Simulation summary

[r²SCAN+U] Mg4AlTi7O16 (P-1, no. 2): modulus of rigidity = 69 GPa, E-modulus = 183 GPa